Computed values

formula, system, method, remark, result
As0.07Se0.6S0.33 glass, -, r2SCAN+rVV10, a learned potential made the glass, mean Born charge (As) 1.48 e; mean Born charge (S) -0.30 e; mean Born charge (Se) 0.00 e
"O-Al glass (40 at.% Al, balance O)", magnesium-on-aluminum substitution (MgAl), HSE06, this method missed its lab check; a learned potential made the glass; only 3 of 6 sites gave a value, standard deviation over sites of the vertical level above valence band (charge 0 to -1) 0.40 eV